Simulation summary

PET-OMAD-S (machine-learned potential) gives PbHg3S2Te2 [Amm2] a volume of 30.0 Å3/atom.
GGA-PBEsol predicts that CaAlInO4 [P21/m] has a relative permittivity εr (electronic contribution, averaged over directions) of 3.803 and a zero-frequency electronic refractive index (directional average) of 1.950.
PET-OMat-S (machine-learned potential) gives tetragonal LaPtAu₂ [I4/mmm, No. 139] (remark: without LO-TO splitting) a highest-frequency Γ mode without LO–TO splitting of 140 1/cm.
LDA gives monoclinic ordered Sn₀.₅Ge₀.₅Se₀.₅Te₀.₅ [P2₁/m, No. 11] a volume of 26.4 Å3/atom.
r2SCAN+rVV10 predicts that CrF6 [R-3] (remark: doubtful) has a volume of 12.0 Å3/atom.
MS2 gives cubic ZnTiF₆ [Fm3̄m, No. 225] (remark: doubtful: it includes the strain energy of another functional's geometry) a heat of formation of -2.90 eV atom⁻¹.
GGA-PBEsol predicts that trigonal RbScGeCl₆ [P312, No. 149] has a heat of formation of -1.74 eV atom⁻¹.
GGA-PBEsol gives InAlN2 [P-4m2] (at 3 GPa) (remark: without LO-TO splitting) a highest-frequency Γ mode without LO–TO splitting of 643 1/cm.
r2SCAN+D3(BJ) gives CsRbZn2I6 [Cm] a calculated energy gap of 3.67 eV.
HSE gives tetragonal LaScGa₂ [P4/mmm, No. 123] (-1% [001] uniaxial strain) a calculated energy gap of 0.00 eV.
In the lab, MnPd2Sn (Fm-3m) shows an ordered moment of 4.2 μB (for Mn). optB86b-vdW gives cubic MnPd₂Sn [Fm3̄m, No. 225] an average DOS within approximately ±0.2 eV of the Fermi level of 0.486 states/eV per atom, a ⟨vF⟩ of 6.146 10⁵ m/s, a spin polarization P close to the Fermi level of -21.48 % and a maximum spin magnetic moment on a single atom of 3.825 μ_B.
GGA-PBEsol predicts that hexagonal Ca₂HgCuP₂ [P6̄m2, No. 187] has a lowest zone-center optical phonon frequency (negative if imaginary) of -128.9 1/cm.